MnF5 in #62 / r²SCAN+U+rVV10 / density-of-states mass of conduction electrons: 4.4 m₀ / 300 K effective density of conduction-band states NC: 2.3e+20 cm⁻³ / energy distance to the next-lowest conduction band with the same spin orientation: 0.00 eV / separation between Ec↑ and Ec↓: 2.14 eV / hole effective mass: 4.0 m₀ / hole DOS effective mass: 3.6 m₀
Ca2RhPtSn4 in #38 / r²SCAN / average net Bader charge per Ca atom: 1.38 e / average net Bader charge per Rh atom: -1.16 e / average net Bader charge per Pt atom: -1.52 e / average net Bader charge per Sn atom: -0.02 e